Within r²SCAN+rVV10, a Fe monomer on Ir(111) is found to have a distance to the nearest Ir atom (at the easiest hop's saddle) of 2.36 Å, a height above the clean surface's outermost atom (at the easiest hop's saddle) of 1.88 Å, a Bader charge (at the easiest hop's saddle) of 0.66 e and a magnitude of its Hirshfeld spin moment (at the easiest hop's saddle) of 3.51 μB.